Within SCAN0, ZrTiHfS3Se3 [R3] is found to have a theoretical minimum direct band gap of 2.437 eV.
SbIn3S6 [P2_1/m] was studied in DFT (r2SCAN), where its average volume per atom equals 24.0 Å3/atom.
ZnNa2Br2I2 [P1] was studied in PET-MAD-S 1.6 (machine-learned potential) (remark: doubtful: it relaxed to a cell whose proportions differ from the given one's by over 8%), where its modulus of rigidity (Hill average) equals 2.39 GPa, its Young's modulus (Voigt–Reuss–Hill average) equals 6.59 GPa, its Poisson's ratio (Hill) equals 0.378, its polycrystalline longitudinal sound velocity equals 1.894 km s⁻¹, its transverse acoustic velocity vT in polycrystalline form equals 0.839 km s⁻¹ and its θD from the mean sound velocity equals 84.84 K.
Mg2BaP2 [I4/mmm] was studied in DFT-LDA (remark: doubtful: it includes the strain energy of another functional's geometry), where its enthalpy of formation equals -0.94 eV per atom.
Within DFT (PBEsol), RuNiLaGe2 [P4/nmm] is found to have an electronic DOS in a window of about ±0.2 eV centered on the Fermi energy of 0.562 states/eV per atom.
L12 TiPt3 [Pm-3m] (+0.5% uniaxial strain along [001]) was studied in hybrid DFT (HSE06) (remark: doubtful), where its electronic DOS in a window of about ±0.2 eV centered on the Fermi energy equals 0.218 states/eV per atom.
AuCu4In [Cmmm] (on the lattice of AuAg4In) was studied in HSEsol, where its theoretical band-gap energy equals 0.00 eV.
Within DFT-LDA, Pb2PdAgPt4 [I4/mmm] (remark: doubtful: it includes the strain energy of another functional's geometry) is found to have an enthalpy of formation of -0.10 eV per atom.
RuCr7 [I4/mmm] was studied in DFT (PBEsol), where its average volume per atom equals 11.5 Å3/atom.
CdCs2F4 [I4/mmm] (on the lattice of Cs2MnF4) was studied in hybrid DFT (HSE06), where its theoretical band-gap energy equals 6.02 eV.
Sc2Sn3Se6 [P-31m] was studied in MACE-MPA-0 (machine-learned potential) (remark: without LO-TO splitting), where its ω_max(Γ) equals 214 1/cm.
Within DFT (r2SCAN), Tl2TeCl4I2 [I4/m] (remark: without LO-TO splitting) is found to have an ω_max(Γ) of 265 1/cm.
Within hybrid DFT (HSE06), SnCdPbTe3 [P3m1] is found to have an average volume per atom of 31.5 Å3/atom.
Within r2SCAN+rVV10, SnIrTe [P2_1/c] is found to have a median optical transition energy of 3.100 eV.
TiSiO4 [I4_1/a] (+3% uniaxial strain along [110]) was studied in DFT (PBEsol) (remark: doubtful), where its hole conductivity effective mass (directional harmonic mean) equals 1.327 m_e.
Within DFT (PBEsol), Cd2Au2La [I4/mmm] is found to have an average volume per atom of 22.7 Å3/atom.
Within DFT (r2SCAN), Zn4HgS2Te3 [Cm] (-0.75% biaxial strain in the (001) plane) is found to have an effective mass of electrons of 0.12 m_e.
Cu2BeGeS4 [I-4] was studied in PET-OMat-S+D3(BJ) (machine-learned potential), where its average volume per atom equals 16.8 Å3/atom.
TaW6Cu [P4/mmm] was studied in DFT (r2SCAN), where its average volume per atom equals 15.8 Å3/atom.
Within DFT (r2SCAN), Rb2GeBr3Cl2I [Cm] (Cm order with 50% unlike pairs) is found to have a theoretical band-gap energy of 0.70 eV.
Within rVV10, C6H12N2O4Sn [C2/c] is found to have a modulus of rigidity (Hill average) of 3.08 GPa, a Young's modulus (Voigt–Reuss–Hill average) of 8.49 GPa and a Poisson's ratio (Hill) of 0.377.
Zn4Cd3Te7 [Cm] was studied in DFT (r2SCAN), where its average volume per atom equals 31.3 Å3/atom.
Al4In2PSb5 [Cm] (-1.2% biaxial strain in the (001) plane) was studied in DFT (PBEsol), where its average volume per atom equals 28.9 Å3/atom.
CH3N3O2Se [P-1] (at 8 GPa) was studied in HSE06+D3(BJ), where its theoretical minimum direct band gap equals 4.972 eV.
Within EAM (force field), NiMo2W [P4/mmm] is found to have a modulus of rigidity (Hill average) of 30.44 GPa, a Young's modulus (Voigt–Reuss–Hill average) of 84.27 GPa, an elastic tensor component C11 of 123.8 GPa, an elastic tensor component C12 of 114.1 GPa, an elastic tensor component C13 of 120.8 GPa and an elastic tensor component C33 of 158.3 GPa.
Within M11-L, Ge2Si5C [P3m1] is found to have an electronic DOS in a window of about ±0.2 eV centered on the Fermi energy of 0.052 states/eV per atom.
Within hybrid DFT (HSE06), IrMnTiGe [F-43m] is found to have a theoretical band-gap energy of 1.24 eV.
CdRbSbCl6 [P312] (+2.4% biaxial strain in the (0001) plane, other dimensions held) was studied in MACE-MPA-0 (machine-learned potential), where its energy relative to the unstrained structure equals 4.928 meV/atom and its average in-plane stress (σxx + σyy)/2 (tensile > 0) equals 0.896 GPa.
HfSi5N8 [I-4] (+3% biaxial strain in the (001) plane) was studied in GW (G0W0@HSE06), where its theoretical band-gap energy equals 5.00 eV.
Within DFT (r2SCAN), HfNbCS [P3m1] is found to have an average volume per atom of 14.3 Å3/atom.
Within r2SCANh, InScTe3 [Cmc2_1] is found to have a theoretical band-gap energy of 1.25 eV.
Within DFT (r2SCAN), Mn2Mg2S3Te [Cm] (spins parallel) is found to have a magnetization M of 1.25 Bohr magnetons per atom.